Computed values

Crystal, Space group, Method, Result
NiRh2, Immm, DFT-r2SCAN, average QTAIM atomic volume of Ni 10.5 Å^3; average QTAIM atomic volume of Rh 14.0 Å^3
Ca2GeO4, No. 14, r²SCAN shifted to the HSE06 gap, direct absorption onset at α = 1 μm⁻¹ 5.75 eV; calculated optical absorption onset relative to E_g 0.21 eV; direct absorption onset at α = 10 μm⁻¹ 6.61 eV; direct contribution to the absorption coefficient at 589 nm 0.00 per μm; limiting efficiency of a 0.5-micrometre-thick solar cell based on the direct absorption spectrum 0.0 %
LaScMoO6 (lanthanum scandium molybdenum oxide), No. 149, DFT-r2SCAN, compression modulus 137 GPa
Y-Pd-Zn compound YPdZn2, No. 63, DFT-r2SCAN, average net Bader charge per Y atom 1.68 e; average net Bader charge per Pd atom -1.19 e; average net Bader charge per Zn atom -0.24 e